{"formula": "the gas-phase dissociative ionization e⁻ + ICl3 → ICl2⁺ + Cl + 2 e⁻", "xc": "CCSD(T)//ωB97X-D3(BJ)", "remark": "not checked against measurements", "thermochemical threshold energy at 0 K [eV]": 10.48}